Computed values

Task: estimate the HSE06 result for a neutral interstitial B atom in lanthanum iridium copper phosphide La₂Ir₃CuP₄ (space group P-4m2, No. 115) (30-site supercell).
Answer: density of states within about 0.4 eV of the Fermi energy 0.262 states/eV per atom

Task: estimate the PBEsol result for a (11-20)-oriented surface of Ir-Co-Ni compound IrCo₄Ni₃ (space group P3m1, No. 156) (thickness t = 6.3 Å).
Answer: density of states within about 0.2 eV of the Fermi energy 1.346 states/eV per atom, spin polarization near E_F -56.05 % and largest local magnetic moment (spin contribution) 1.943 μ_B

Q: What does r2SCAN give for the titanium cobalt selenide TiCo₂Se₃ (space group P2₁/m, No. 11) (remark: doubtful: it includes the strain energy of another functional's geometry)?
A: The E_f is -0.7 eV atom⁻¹.

Task: estimate the PBEsol result for a Ni dopant on an Al site in Cu2Sb-type manganese aluminum germanide (substitution level 1/8).
Answer: density of states within about 0.4 eV of the Fermi energy 0.486 states/eV per atom, spin polarization near E_F -15.70 %, total spin magnetic moment of the cell 14.65 μ_B and largest local magnetic moment (spin contribution) 1.966 μ_B